Nd5Cu5O13 (space group P2/m) by r²SCAN -> stiffness matrix element C<sub>44</sub> 76.1 GPa, stiffness matrix element C<sub>55</sub> 61.0 GPa, stiffness matrix element C<sub>66</sub> 76.1 GPa, stiffness matrix element C<sub>15</sub> -15.2 GPa, stiffness matrix element C<sub>25</sub> 0.2 GPa, stiffness matrix element C<sub>35</sub> 15.9 GPa
ZrTa<sub>5</sub>C<sub>5</sub> (space group C2/m, #12) by r²SCAN -> stiffness matrix element C<sub>11</sub> 552 GPa, stiffness matrix element C<sub>12</sub> 125 GPa, stiffness matrix element C<sub>13</sub> 189 GPa, stiffness matrix element C<sub>22</sub> 595 GPa, stiffness matrix element C<sub>23</sub> 122 GPa, stiffness matrix element C<sub>33</sub> 554 GPa